1. amorphous In-Sn-Zn oxide (In:Sn:Zn = 1:1:1): DD-RSH-CAM (Thomas-Fermi range) (remark: a learned potential made the glass; not checked against measurements; this method's gaps are too wide, to judge by measurements on In-Ga-Zn oxides; larger cells give narrower gaps) calculated band gap counting localised tail states as part of the bands 3.64 eV
2. 2:3:1 amorphous In-Ga-Zn oxide (In:Ga:Zn atomic ratio): DD-RSH-CAM (Thomas-Fermi range) (remark: a learned potential made the glass; this method's gaps are too wide, to judge by measurements; larger cells give narrower gaps) calculated band gap counting localised tail states as part of the bands 4.45 eV
3. non-crystalline HfO<sub>2</sub>: HSE06 on r²SCAN+rVV10 cells (remark: a learned potential made the glass) calculated tail-to-tail band gap 5.57 eV
4. a-In-Zn-O with an In:Zn atomic ratio of 1:5: DD-RSH-CAM (Thomas-Fermi range) (remark: a learned potential made the glass; this method's gaps are too wide, to judge by measurements; larger cells give narrower gaps) calculated band gap counting localised tail states as part of the bands 3.61 eV
5. amorphous In-Ga-Zn oxide (In:Ga:Zn = 3:1:1): G₀W₀@r²SCAN (remark: a learned potential made the glass; larger cells give narrower gaps) calculated band gap counting localised tail states as part of the bands 2.55 eV
6. amorphous InGaZnO4 (cooled at 270 K/ps): G₀W₀@r²SCAN (remark: a learned potential made the glass; larger cells give narrower gaps) calculated band gap counting localised tail states as part of the bands 2.87 eV
7. non-crystalline GeSe: DD-PBE0 on r²SCAN+rVV10 cells (remark: a learned potential made the glass) calculated tail-to-tail band gap 1.30 eV
8. 2:1:3 amorphous In-Ga-Zn oxide (In:Ga:Zn atomic ratio): DD-RSH-CAM (Thomas-Fermi range) (remark: a learned potential made the glass; this method's gaps are too wide, to judge by measurements; larger cells give narrower gaps) calculated band gap counting localised tail states as part of the bands 3.80 eV
9. a-In-Sn-O with an In:Sn atomic ratio of 5:1: DD-PBE0 (remark: a learned potential made the glass; not checked against measurements; larger cells give narrower gaps) calculated band gap counting localised tail states as part of the bands 2.52 eV
10. 3:1:2 amorphous In-Al-Zn oxide (In:Al:Zn atomic ratio): HSE06 (remark: a learned potential made the glass; not checked against measurements; this method's gaps are too narrow, to judge by measurements on In-Ga-Zn oxides; larger cells give narrower gaps) calculated band gap counting localised tail states as part of the bands 2.45 eV
11. amorphous Ga-Zn oxide (Ga:Zn = 1:5): HISS (remark: a learned potential made the glass; larger cells give narrower gaps) calculated band gap counting localised tail states as part of the bands 3.41 eV
12. amorphous Ga2O3: G₀W₀@r²SCAN (remark: a learned potential made the glass; larger cells give narrower gaps) calculated band gap counting localised tail states as part of the bands 4.28 eV
13. a-In-Mg-O with an In:Mg atomic ratio of 5:1: DD-RSH-CAM (Thomas-Fermi range) (remark: a learned potential made the glass; not checked against measurements; this method's gaps are too wide, to judge by measurements on In-Ga-Zn oxides; larger cells give narrower gaps) calculated band gap counting localised tail states as part of the bands 3.55 eV
14. a-In-Sn-O with an In:Sn atomic ratio of 1:1: r2SCAN (remark: a learned potential made the glass; not checked against measurements; this method's gaps are too narrow, to judge by measurements on In-Ga-Zn oxides; larger cells give narrower gaps) calculated band gap counting localised tail states as part of the bands 1.06 eV